{"compound": "tetragonal Hg2SnP2Se", "space_group": "I-4m2", "method": "r2SCAN meta-GGA", "volumetric mass density [g cm⁻³]": 6.84, "decomposition energy (negative if stable) [meV atom⁻¹]": 80, "energy of cohesion [eV/atom]": 2.33, "Fermi-level density of states [per eV per atom]": 0.01}